Computed values

| formula | system | method | remark | result |
|---|---|---|---|---|
| amorphous In-Ga-Zn oxide (In:Ga:Zn = 1:4:1) | O atom (bonded to 2 Ga and 1 Zn; 2.53 Å from the defect) at interstitial H (charge +1; as a hydroxyl; nearest metals Zn at 2.4 Å, Ga at 2.5 Å, Ga at 2.5 Å, In at 2.7 Å and In at 2.8 Å) | HSE06 on r2SCAN geometries | such values missed their lab check; a learned potential made the glass | ¹⁷O quadrupolar coupling constant C_Q 3.45 MHz |
| Ga-Zn-O in the amorphous phase (Ga:Zn at. ratio 5:1) | O atom (bonded to 2 Ga and 1 Zn; 2.84 Å from the defect) at an O vacancy (charge 0; the missing O was bonded to 3 Ga; nearest metals Ga at 1.5 Å, Ga at 1.6 Å, Ga at 2.3 Å, Ga at 3.4 Å and Ga at 3.4 Å) | HSE06 on r2SCAN geometries | such values missed their lab check; a learned potential made the glass | ¹⁷O quadrupolar coupling constant C_Q 5.24 MHz |
| amorphous In-Ga oxide (In:Ga = 1:1) | O atom (bonded to 2 In and 2 Ga at 1.88 to 2.43 Å), defect-free, quenched sample 6 | DFT-r2SCAN | such values missed their lab check; a learned potential made the glass | ¹⁷O quadrupolar coupling constant C_Q -3.86 MHz; quadrupolar asymmetry parameter η$_{Q}$ 0.87 |
| a-InGaZnO (In:Ga:Zn = 2:1:3) | O atom (bonded to 3 In and 1 Zn; 3.33 Å from the defect) at an O vacancy holding one H (charge +1; as H on metal; the missing O was bonded to 1 Ga and 2 Zn; nearest metals Ga at 1.8 Å, Zn at 1.9 Å, Zn at 2.1 Å, Zn at 2.9 Å and Ga at 3.3 Å) | LAK on r2SCAN geometries | such values missed their lab check; a learned potential made the glass | ¹⁷O quadrupolar coupling constant C_Q 3.09 MHz |
| Ga-Zn-O in the amorphous phase (Ga:Zn at. ratio 2:1) | O atom (bonded to 3 Ga and 1 Zn; 2.77 Å from the defect) at an O vacancy (charge +2; the missing O was bonded to 3 Ga and 1 Zn; nearest metals Ga at 2.4 Å, Ga at 2.4 Å, Ga at 2.5 Å, Zn at 2.7 Å and Zn at 3.0 Å) | HSE06 on r2SCAN geometries | such values missed their lab check; a learned potential made the glass; includes a lasting rearrangement of the glass | ¹⁷O quadrupolar coupling constant C_Q 3.92 MHz |
| amorphous Ga2O3 | O atom (bonded to 3 Ga; 3.08 Å from the defect) (the higher in coupling of 2 such) at interstitial H (charge -1; as a hydroxyl; nearest metals Ga at 2.4 Å, Ga at 2.6 Å, Ga at 2.6 Å, Ga at 2.7 Å and Ga at 2.8 Å) | LAK on r2SCAN geometries | such values missed their lab check; a learned potential made the glass; metals trap two of the electrons; includes a lasting rearrangement of the glass | ¹⁷O quadrupolar coupling constant C_Q 4.21 MHz |
| a-InGaZnO (In:Ga:Zn = 1:2:1) | O atom (bonded to 1 In and 2 Ga; 3.30 Å from the defect) at an O vacancy holding one H (charge +1; as H on metal; the missing O was bonded to 1 In and 2 Ga; nearest metals Ga at 1.7 Å, In at 2.7 Å, Ga at 2.9 Å, Ga at 3.0 Å and Zn at 3.1 Å) | LAK on r2SCAN geometries | such values missed their lab check; a learned potential made the glass | ¹⁷O quadrupolar coupling constant C_Q 4.04 MHz |
| amorphous In2O3 | O atom (bonded to 4 In; 3.19 Å from the defect) at an O vacancy holding one H (charge +1; as H on metal; the missing O was bonded to 4 In; nearest metals In at 2.0 Å, In at 2.1 Å, In at 2.2 Å, In at 2.9 Å and In at 3.5 Å) | DFT-r2SCAN | such values missed their lab check; a learned potential made the glass | ¹⁷O quadrupolar coupling constant C_Q 5.40 MHz; quadrupolar asymmetry parameter η$_{Q}$ 0.32 |
| a-InGaZnO (In:Ga:Zn = 3:2:1) | O atom (bonded to 1 In and 2 Ga; 2.71 Å from the defect) at an O vacancy (charge +2; the missing O was bonded to 1 In, 1 Ga and 1 Zn; nearest metals Ga at 2.1 Å, Zn at 2.1 Å, In at 2.2 Å, Ga at 3.1 Å and Ga at 3.3 Å) | DFT-r2SCAN | such values missed their lab check; a learned potential made the glass | ¹⁷O quadrupolar coupling constant C_Q 6.33 MHz; quadrupolar asymmetry parameter η$_{Q}$ 0.58 |
| a-InGaZnO (In:Ga:Zn = 3:1:1) | O atom (bonded to 3 In and 1 Zn; 2.74 Å from the defect) at an O vacancy (charge 0; the missing O was bonded to 2 In and 1 Ga; nearest metals In at 1.6 Å, Ga at 1.7 Å, In at 2.2 Å, In at 3.1 Å and Zn at 3.5 Å) | DFT-r2SCAN | such values missed their lab check; a learned potential made the glass | ¹⁷O quadrupolar coupling constant C_Q 3.84 MHz; quadrupolar asymmetry parameter η$_{Q}$ 0.64 |
| In-Zn-O in the amorphous phase (In:Zn at. ratio 1:3) | O atom (bonded to 1 In and 3 Zn; 2.51 Å from the defect) at an O vacancy with one H 2.1 Å away (charge -1; as H on metal; the missing O was bonded to 2 In and 2 Zn; the metals nearest to the vacant site are Zn at 1.7 Å, In at 2.0 Å, Zn at 2.3 Å, In at 2.6 Å and Zn at 2.6 Å) | DFT-r2SCAN | such values missed their lab check; a learned potential made the glass; it may ionize in a larger cell; metals trap two of the electrons, and in HSE06 such forms are almost never as stable as charge +1; the sign means little, as η is near 1 | ¹⁷O quadrupolar coupling constant C_Q -2.79 MHz; quadrupolar asymmetry parameter η$_{Q}$ 0.94 |
| a-InGaZnO (In:Ga:Zn = 4:1:1) | O atom (bonded to 1 In, 1 Ga and 1 Zn; 2.88 Å from the defect) at interstitial H (charge -1; as a hydroxyl; nearest metals In at 2.4 Å, Ga at 2.5 Å, In at 2.5 Å, In at 2.6 Å and Zn at 2.7 Å) | LAK on r2SCAN geometries | such values missed their lab check; a learned potential made the glass; it may ionize in a larger cell; metals trap two of the electrons, and in HSE06 such forms are almost never as stable as charge +1; includes a lasting rearrangement of the glass | ¹⁷O quadrupolar coupling constant C_Q 5.00 MHz |
| a-InGaZnO$_{4}$ at a low density of 4.75 g/cm³ | O atom (bonded to 2 Ga and 1 Zn; 3.04 Å from the defect) at interstitial H (charge -1; as a hydroxyl; nearest metals Zn at 2.6 Å, Zn at 2.7 Å, In at 3.0 Å, Ga at 3.5 Å and In at 3.8 Å) | HSE06 on r2SCAN geometries | such values missed their lab check; a learned potential made the glass; the structure isn't a minimum in HSE06; metals trap two of the electrons, and in HSE06 such forms are almost never as stable as charge +1; includes a lasting rearrangement of the glass | ¹⁷O quadrupolar coupling constant C_Q 5.58 MHz |
| In-Zn-O in the amorphous phase (In:Zn at. ratio 1:2) | O atom (bonded to 2 In and 2 Zn at 1.99 to 2.20 Å), quenched structure 5, no defects | HSE06 on r2SCAN geometries | such values missed their lab check; a learned potential made the glass | ¹⁷O quadrupolar coupling constant C_Q -2.06 MHz |
| amorphous In-Zn oxide (In:Zn = 2:1) | O atom (bonded to 2 In and 2 Zn; 3.28 Å from the defect) at an O vacancy holding one H (charge +1; as H on metal; the missing O was bonded to 4 In; nearest metals In at 1.9 Å, In at 2.4 Å, In at 2.4 Å, In at 2.8 Å and Zn at 3.5 Å) | LAK on r2SCAN geometries | such values missed their lab check; a learned potential made the glass | ¹⁷O quadrupolar coupling constant C_Q 1.52 MHz |
| a-InGaZnO (In:Ga:Zn = 1:3:6) | O atom (bonded to 1 In and 3 Zn; 2.93 Å from the defect) at interstitial H (charge +1; as a hydroxyl; nearest metals Ga at 2.4 Å, Ga at 2.5 Å, Zn at 2.8 Å, In at 3.4 Å and Zn at 3.5 Å) | LAK on r2SCAN geometries | such values missed their lab check; a learned potential made the glass | ¹⁷O quadrupolar coupling constant C_Q -1.74 MHz |